Simulation summary

compound & space group & case & method & remark & result \\
\hline
V & Im-3m & - & optB88-vdW & - & DOS within ~0.4 eV of E_F 1.661 states/eV per atom \\
Ce4Pd8CuPtGa6 & I-42m & - & r2SCAN & doubtful: the cells may be in different spin or electronic states, so their differences needn't come from the stated change & DOS within ~0.4 eV of E_F 0.702 states/eV per atom; spin polarisation near the Fermi level 32.96 %; highest spin moment of any atom 0.896 Bohr magnetons \\
Ba2Ti2Fe2As4O & Fmmm & - & r2SCAN+SOC & - & DOS within ~0.4 eV of E_F 0.609 states/eV per atom \\
BaYAs & I4/mmm & - & PBEsol & - & DOS within ~0.4 eV of E_F 0.999 states/eV per atom \\
A15 Cr3Rh & - & - & HSE06 & - & DOS within ~0.4 eV of E_F 0.943 states/eV per atom \\
intermetallic RuSn2 & I4/mcm & - & LDA & - & DOS within ~0.4 eV of E_F 0.663 states/eV per atom \\
lanthanum platinum antimonide (LaPt3Sb) & I4mm & - & r2SCAN & - & DOS within ~0.4 eV of E_F 0.487 states/eV per atom \\
Co3Pd & I4/mmm & Cu substituting for Co (site 2 of 2), 16.7% Cu & TM & - & DOS within ~0.4 eV of E_F 0.920 states/eV per atom; spin polarisation near the Fermi level -68.90 %; net spin magnetization integrated over the cell 9.696 Bohr magnetons; highest spin moment of any atom 1.920 Bohr magnetons \\
Y2PtCu4Ga3 & P-4m2 & - & HSE06 & - & DOS within ~0.4 eV of E_F 0.418 states/eV per atom \\
iron monoboride & Cmcm & - & LDA & - & DOS within ~0.4 eV of E_F 0.706 states/eV per atom; spin polarisation near the Fermi level -48.52 % \\
Si2CGe & Pmc21 & - & v2-sregTM & - & DOS within ~0.4 eV of E_F 0.083 states/eV per atom \\
ordered CuFeCoSn0.5Ge1.5 & Pmm2 & - & r2SCAN & - & DOS within ~0.4 eV of E_F 0.569 states/eV per atom; spin polarisation near the Fermi level -24.85 %; highest spin moment of any atom 2.467 Bohr magnetons \\